Computed values

formula  symmetry  case  functional  remark  substitutional energy [eV]
A15 V3Ge  Pm-3n  Cr substituting for Ge, 1 in 8  r²SCAN  -  1.5
D022 Pd3Ta  -  substitutional Cd impurity at the Ta site (CdTa), 1 out of 9  r²SCAN  -  0.6
In7P2Sb5  P1  Ge substituting for Sb (site 5 of 5), 1 in 10  r²SCAN  -  0.8
Ba3O7Sn2  Cmmm  substitutional Cl impurity at the O site (ClO) (site 4 of 4), 1 out of 14  SevenNet-0+D3(BJ) (machine-learned potential)  -  0.2
skippenite (Bi2Se2Te)  R-3m  I substituting for Se, 1 in 14  HSE06+D3(BJ)  doubtful  0.3
AlGa2In3N6  R3  substitutional Si impurity at the Ga site (SiGa) (site 1 of 2), 1 out of 4  GGA-PBEsol  -  -0.3
1T-Se2Sn  P-3m1  substitutional Na impurity at the Sn site (NaSn), 1 out of 9  rVV10  -  0.5
Cl6SnZr  R-3  substitutional Sb impurity at the Sn site (SbSn), 1 out of 4  HSE  doubtful: it includes the strain energy of another functional's geometry  2.5
SiSn  C2  Sb substituting for Sn (site 3 of 5), 1 in 15  GGA-PBEsol  doubtful  0.4
Pt5SnP  P4/mmm  Ir substituting for Pt (11-fold site), 1 in 20  GGA-PBEsol  -  0.2
Bi3SbSeTe5  R3m  substitutional S impurity at the Se site (SSe), 1 out of 4  MACE-MPA-0+D3(BJ) (machine-learned potential)  -  0.0
NPtSbSr2  P4/mmm  substitutional Ca impurity at the Sr site (CaSr), 1 out of 12  PET-MAD-S 1.6 (machine-learned potential)  -  0.1
Ti2InN  P63/mmc  Pd substituting for In, 1 in 8  r²SCAN  -  -0.4
CaIn6Y  P4/mmm  substitutional Hf impurity at the Y site (HfY), 1 out of 4  HSE  doubtful: it includes the strain energy of another functional's geometry  1.6
IrTi3Zr2  R-3m  substitutional vanadium impurity at the Ti site, 1 out of 12  r²SCAN  -  0.2
Cd6ZnS7  F222  Hg substituting for Cd (site 1 of 3), 1 in 12  GGA-PBEsol  -  0.9